Calculated properties

According to r2SCAN, IrGaO₄ (space group I4₁md, tetragonal) has a formation energy of -1.3 eV/atom. According to PBEsol, Sr₃LaAg₂Zn₂ (space group Cm, monoclinic) has a density of 5.351 g/cm³, a mean distance to the nearest neighbour of 2.983 Å, a lattice constant a of 8.565 Å, a lattice constant b of 9.350 Å, a lattice constant c of 6.182 Å and a β of the conventional cell of 110.3 °. At the AK13 level, LiAgGa2S4 (space group I-4) shows a mean electronic relative permittivity of 4.621 and a long-wavelength refractive index (mean over directions) of 2.150. According to r2SCAN, a Cl substitutional on S (Cl_{S}) (next to 2 Hg and 2 Zn) in MgHg₃Zn₂S₆ (space group Cm, monoclinic) (on 1 of 18 sublattice sites) has a substitution energy of 0.4 eV. According to PBEsol, a Cd substitutional on In (Cd_{In}) in BaMgPt₂In (space group I4̄m2, tetragonal) (on 1 of 5 sublattice sites) has a substitution energy of 0.4 eV. According to HSE06, Pt₁₂NbAl₁₇ (space group P3̄1m, trigonal) has a density of states within about 0.4 eV of the Fermi level of 0.195 states/eV per atom. According to PBEsol, Sn substituting for Ge in Cu7Ge (space group Fm-3m) (1 in 4) (remark: doubtful) has a density of states within about 0.4 eV of the Fermi level of 0.307 states/eV per atom. At the LDA level, Mn₂CoIrNi₅ (space group Cm, monoclinic) shows a density of states within about 0.4 eV of the Fermi level of 1.519 states/eV per atom, a spin polarisation near the Fermi level of -1.85 % and a largest spin moment on one atom of 2.799 μB. At the r2SCAN level, a Nb substitutional on vanadium (Nb_{V}) (13-fold site) in divanadium phosphide (V₂P) (space group Pnma, orthorhombic) (6.25% Nb substitution) shows a density of states within about 0.4 eV of the Fermi level of 0.741 states/eV per atom. According to r²SCAN+SOC, Sr substituting for Ba (9-fold site) in Ba5Al5P (space group P-6m2) (1 in 15) has a density of states within about 0.4 eV of the Fermi level of 0.356 states/eV per atom. According to LDA, an Ag substitutional on Bi (Ag_{Bi}) (6-fold site) in laitakarite (Bi₄Se₃) (space group R3̄m, rhombohedral) (6.25% Ag substitution) has a theoretical gap between filled and empty levels of 0.000 eV. According to vdW-DF2, TaVGe (space group P6̄2m, hexagonal) has a density of states within about 0.4 eV of the Fermi level of 0.804 states/eV per atom, a spin polarisation near the Fermi level of -10.99 % and a largest spin moment on one atom of 0.917 μB. According to Stillinger-Weber (force field), Cd₁₀S₂Te₃Se₅ (space group Pm, monoclinic) has a transverse speed of sound in a polycrystal of 2.220 km/s and an elastic Debye temperature of 239.8 K. At the MACE-MPA-0 (machine-learned potential) level, Ca₂Ni₄AlGa₃ (space group C222, orthorhombic) shows a transverse speed of sound in a polycrystal of 2.392 km/s and an elastic Debye temperature of 310.1 K. According to LDA, Mg₂MnI₄Br₂ (space group C2/m, monoclinic) (remark: doubtful: it includes the strain energy of another functional's geometry) has a formation energy of -1.2 eV/atom. According to r²SCAN+SOC, ordered Mg₀.₇₅Zn₀.₂₅Au(110) surface (space group P4/mmm, tetragonal) (11.5 Å thick film) (remark: doubtful) has a density of states within about 0.2 eV of the Fermi level of 0.334 states/eV per atom.